Calculated properties

r2SCAN-L gives Nb3Ta3CN2 (P3m1) an energy of formation of -0.81 eV/atom. DFT (PBEsol) gives Ta3Pd (Pm-3n) an energy of formation of -0.18 eV/atom. PET-OMAD-S (machine-learned potential) gives MgCaS2 (P4/mmm) an energy of formation of -1.80 eV/atom. DFT (r2SCAN) predicts that ZrIrZnIn (F-43m) has an energy of formation of -0.53 eV/atom. MACE-MPA-0 (machine-learned potential) predicts that InYS2 (P6_3/mmc) has an energy of formation of -1.42 eV/atom. DFT (PBEsol) predicts that Ga3MgO (Pm-3m) has an energy of formation of -0.21 eV/atom. DFT (PBEsol) predicts that Li6TeO6 (R-3) has an energy of formation of -1.82 eV/atom. DFT (PBEsol) predicts that CdZr5 (P4/mmm) has an energy of formation of -0.06 eV/atom. DFT (r2SCAN) predicts that MgScIrPb (F-43m) has an energy of formation of -0.37 eV/atom. hybrid DFT (HSE06) predicts that Zr2Ta3Sc (P-62m) (remark: doubtful: it includes the strain energy of another functional's geometry) has an energy of formation of 0.24 eV/atom. DFT (r2SCAN) gives IrCoV2La (Cmcm) an energy of formation of -0.27 eV/atom. PET-OMAD-S (machine-learned potential) predicts that Al4PdSi (R-3m) has an energy of formation of -0.33 eV/atom.